First-principles data

With r²SCAN+U shifted to the HSE06 gap, we obtain for Na2CoGaO4 (space group R-3m) a threshold energy for direct absorption of 1 per micrometer of 4.38 eV, a theoretical absorption onset energy minus bandgap of 0.12 eV, a threshold energy for direct absorption of 10 per micrometer of 4.49 eV, a direct absorption coefficient at 589 nm of 0.00 per μm and a theoretical maximum power conversion efficiency of a 0.5 μm thick solar cell from direct absorption of 0.0 %.
Calculations on KLi2CeBr6 (space group R3) with r²SCAN+U shifted to the HSE06 gap yield a threshold energy for direct absorption of 1 per micrometer of 6.06 eV, a theoretical absorption onset energy minus bandgap of 1.23 eV, a threshold energy for direct absorption of 10 per micrometer of 6.96 eV, a direct absorption coefficient at 589 nm of 0.00 per μm and a theoretical maximum power conversion efficiency of a 0.5 μm thick solar cell from direct absorption of 0.0 %.
With r²SCAN shifted to the HSE06 gap, we obtain for Sr2Fe3O3Se2 (space group Pbam) a threshold energy for direct absorption of 1 per micrometer of 3.23 eV, a theoretical absorption onset energy minus bandgap of 0.01 eV, a threshold energy for direct absorption of 10 per micrometer of 3.29 eV, a direct absorption coefficient at 589 nm of 0.00 per μm and a theoretical maximum power conversion efficiency of a 0.5 μm thick solar cell from direct absorption of 2.7 %.
Calculations on Pb4Zr3TiO12 (space group I4mm) with r²SCAN shifted to the HSE06 gap yield a threshold energy for direct absorption of 1 per micrometer of 3.78 eV, a theoretical absorption onset energy minus bandgap of 0.51 eV, a threshold energy for direct absorption of 10 per micrometer of 4.43 eV, a direct absorption coefficient at 589 nm of 0.00 per μm and a theoretical maximum power conversion efficiency of a 0.5 μm thick solar cell from direct absorption of 0.5 %.